G0W0@HSE06 run on CdMnO2 (C2/m), start: HSE06 finished: band gap by G0W0 from HSE06 = 1.76 eV, least direct gap within one spin by G0W0 from HSE06 = 1.93 eV, splitting of the conduction edge between the spins by G0W0 from HSE06 = 0.00 eV, splitting of the valence edge between the spins by G0W0 from HSE06 = 0.00 eV